First-principles data

cubic Mo-Mn-Ru compound MoMn$_4$Ru [F-43m, cubic] was studied in DFT-r2SCAN, where its ħω_p equals 1.83 eV, its Fermi velocity v$_F$ (rms) equals 1.29 ×10⁵ m/s and its ρλ equals 20.5 ×10⁻¹⁶ Ω m². Within DFT-r2SCAN, orthorhombic W$_3$B (tungsten boride) [Cmcm, orthorhombic] is found to have a ħω_p of 4.27 eV, a Fermi velocity v$_F$ (rms) of 4.38 ×10⁵ m/s, a ρλ of 12.6 ×10⁻¹⁶ Ω m², a minimum plasma frequency of 3.78 eV, a maximum plasma energy ħω_p of 5.11 eV and a resistivity–mean free path product along the best axis of 9.06 ×10⁻¹⁶ Ω m². Within DFT-r2SCAN, monoclinic Ba-Pt-In compound Ba$_3$Pt$_3$In [C2/m, monoclinic] is found to have a ħω_p of 2.22 eV, a Fermi velocity v$_F$ (rms) of 3.44 ×10⁵ m/s, a ρλ of 38.7 ×10⁻¹⁶ Ω m², a minimum plasma frequency of 1.94 eV, a maximum plasma energy ħω_p of 2.40 eV and a resistivity–mean free path product along the best axis of 33.6 ×10⁻¹⁶ Ω m². Within DFT-r2SCAN, rhombohedral CaMg$_2$Pd$_2$As$_2$ (calcium magnesium palladium arsenide) [R-3m, rhombohedral] is found to have a ħω_p of 3.50 eV, a Fermi velocity v$_F$ (rms) of 6.55 ×10⁵ m/s, a ρλ of 27.0 ×10⁻¹⁶ Ω m², a minimum plasma frequency of 3.44 eV, a maximum plasma energy ħω_p of 3.53 eV and a resistivity–mean free path product along the best axis of 25.7 ×10⁻¹⁶ Ω m². Within DFT-r2SCAN, cubic ordered Mo$_3$Ga$_{0.5}$Al$_{0.5}$ [Pm-3, cubic] is found to have a ħω_p of 4.22 eV, a Fermi velocity v$_F$ (rms) of 4.68 ×10⁵ m/s and a ρλ of 13.8 ×10⁻¹⁶ Ω m². tetragonal TiPd$_5$P (titanium palladium phosphide) [P4/mmm, tetragonal] was studied in DFT-r2SCAN, where its ħω_p equals 2.57 eV, its Fermi velocity v$_F$ (rms) equals 2.80 ×10⁵ m/s, its ρλ equals 23.4 ×10⁻¹⁶ Ω m², its minimum plasma frequency equals 2.50 eV, its maximum plasma energy ħω_p equals 2.60 eV and its resistivity–mean free path product along the best axis equals 20.3 ×10⁻¹⁶ Ω m². orthorhombic Ba$_2$LaSnSe$_5$ (barium lanthanum tin selenide) [Cmc2$_1$, orthorhombic] was studied in r2SCAN+rVV10, where its ħω_p equals 1.88 eV, its Fermi velocity v$_F$ (rms) equals 8.29 ×10⁵ m/s, its ρλ equals 116 ×10⁻¹⁶ Ω m², its minimum plasma frequency equals 0.05 eV, its maximum plasma energy ħω_p equals 3.25 eV and its resistivity–mean free path product along the best axis equals 39.4 ×10⁻¹⁶ Ω m². Au4GeBi5 [C2/m] was studied in r2SCAN+rVV10, where its ħω_p equals 5.43 eV, its Fermi velocity v$_F$ (rms) equals 8.14 ×10⁵ m/s, its ρλ equals 14.4 ×10⁻¹⁶ Ω m², its minimum plasma frequency equals 4.53 eV, its maximum plasma energy ħω_p equals 6.12 eV and its resistivity–mean free path product along the best axis equals 11.6 ×10⁻¹⁶ Ω m².